First-principles data

1. sulfur vacancy with an added nitrogen atom near the interface of amorphous HfO2 deposited on monolayer MoS2, 1.5 Å into the monolayer MoS2 from interface 1: HISS (remark: one site in one model; the same calculation in HSE06 missed its lab check) Fermi level at the +1/0 charge-state crossover, relative to the monolayer MoS2 VBM 0.16 eV, Fermi level at the 0/-1 charge-state crossover, relative to the monolayer MoS2 VBM 0.91 eV
2. molybdenum on the aluminum site near the a-Al2O3/1L-MoS2 interface, 2.3 Å into the amorphous Al2O3 from interface 1, at a site bonded to 4 O: r2SCAN+rVV10 (remark: one site in one model; one charge is only metastable; includes a wider rearrangement of the stack; not converged with the cell's size; a broken-symmetry spin state; its depth differs with its charge; the same calculation in HSE06 missed its lab check) Fermi level at the 0/-1 charge-state crossover, relative to the monolayer MoS2 VBM 2.35 eV
3. molybdenum on the silicon site near the a-SiO2/1L-MoS2 interface, 4.2 Å into the amorphous SiO2 from interface 2, at a site bonded to 4 O: HISS (remark: one site in one model; the same calculation in HSE06 missed its lab check) Fermi level at the +1/0 charge-state crossover, relative to the monolayer MoS2 VBM 0.33 eV